Computed values

Within a collision-limit estimate on ωB97M(2)//PBE0-D3(BJ), the gas-phase reaction [Sc(SH)3]2 → 2 Sc(SH)3 (remark: not checked against measurements) is found to have a log10 of an upper bound on the high-pressure rate constant in s⁻¹ (200 °C) of -5.6, a log10 of an upper bound on the high-pressure rate constant in s⁻¹ (300 °C) of -1.0 and a log10 of an upper bound on the high-pressure rate constant in s⁻¹ (400 °C) of 2.1.
Within a collision-limit estimate on r2SCAN-D4//PBE0-D3(BJ), the gas-phase reaction Sb(OSiMe3)3 → Sb(OSiMe3)2 + OSiMe3 (remark: not checked against measurements) is found to have a log10 of an upper bound on the high-pressure rate constant in s⁻¹ (200 °C) of -21.2, a log10 of an upper bound on the high-pressure rate constant in s⁻¹ (300 °C) of -13.8 and a log10 of an upper bound on the high-pressure rate constant in s⁻¹ (400 °C) of -8.6.
the gas-phase reaction GaEt3 → GaEt2 + Et was studied in a collision-limit estimate on ωB97M-V//PBE0-D3(BJ) (remark: not checked against measurements), where its log10 of an upper bound on the high-pressure rate constant in s⁻¹ (200 °C) equals -12.4, its log10 of an upper bound on the high-pressure rate constant in s⁻¹ (300 °C) equals -6.7 and its log10 of an upper bound on the high-pressure rate constant in s⁻¹ (400 °C) equals -2.7.
the gas-phase reaction ZnMe(SiMe3) → ZnMe + SiMe3 was studied in a collision-limit estimate on CCSD(T)//PBE0-D3(BJ) (remark: not checked against measurements), where its log10 of an upper bound on the high-pressure rate constant in s⁻¹ (200 °C) equals -14.1, its log10 of an upper bound on the high-pressure rate constant in s⁻¹ (300 °C) equals -8.5 and its log10 of an upper bound on the high-pressure rate constant in s⁻¹ (400 °C) equals -4.6.
the gas-phase reaction WCl5(NMe2) → WCl4(NMe2) + Cl was studied in a collision-limit estimate on ωB97M(2)//PBE0-D3(BJ) (remark: not checked against measurements), where its log10 of an upper bound on the high-pressure rate constant in s⁻¹ (200 °C) equals -7.3, its log10 of an upper bound on the high-pressure rate constant in s⁻¹ (300 °C) equals -3.0 and its log10 of an upper bound on the high-pressure rate constant in s⁻¹ (400 °C) equals 0.0.
the gas-phase reaction LaF2 → LaF + F was studied in a collision-limit estimate on r2SCAN-D4//PBE0-D3(BJ) (remark: not checked against measurements), where its log10 of an upper bound on the high-pressure rate constant in s⁻¹ (200 °C) equals -56.4, its log10 of an upper bound on the high-pressure rate constant in s⁻¹ (300 °C) equals -43.9 and its log10 of an upper bound on the high-pressure rate constant in s⁻¹ (400 °C) equals -35.1.
Within a collision-limit estimate on ωB97M-V//PBE0-D3(BJ), the gas-phase reaction NbPhCl4 → NbCl4 + Ph (remark: not checked against measurements) is found to have a log10 of an upper bound on the high-pressure rate constant in s⁻¹ (200 °C) of -2.1, a log10 of an upper bound on the high-pressure rate constant in s⁻¹ (300 °C) of 1.6 and a log10 of an upper bound on the high-pressure rate constant in s⁻¹ (400 °C) of 4.3.
Within a collision-limit estimate on r2SCAN-D4//PBE0-D3(BJ), the gas-phase reaction SnBr → Sn + Br (remark: not checked against measurements; spin-orbit coupling is treated only roughly) is found to have a log10 of an upper bound on the high-pressure rate constant in s⁻¹ (200 °C) of -21.7, a log10 of an upper bound on the high-pressure rate constant in s⁻¹ (300 °C) of -15.5 and a log10 of an upper bound on the high-pressure rate constant in s⁻¹ (400 °C) of -11.1.